- the reaction CCHCC* → CHCC* + C* on Ru(0001): RPBE//rev-vdW-DF2 (remark: not checked against measurements) reaction energy relative to isolated adsorbed species, without coadsorbate interactions -0.04 eV